* Ba4RhCuZn2 (P-6m2): r2SCAN+rVV10 plasma frequency 2.24 eV, rms Fermi velocity 3.53 ×10⁵ m/s, resistivity times mean free path 39.0 ×10⁻¹⁶ Ω m², lowest plasma frequency 2.20 eV, highest plasma frequency 2.31 eV, resistivity times mean free path along best axis 36.6 ×10⁻¹⁶ Ω m²
* MgPd5P (P4/mmm): r²SCAN plasma frequency 4.23 eV, rms Fermi velocity 6.41 ×10⁵ m/s, resistivity times mean free path 18.4 ×10⁻¹⁶ Ω m², lowest plasma frequency 3.89 eV, highest plasma frequency 4.85 eV, resistivity times mean free path along best axis 13.7 ×10⁻¹⁶ Ω m²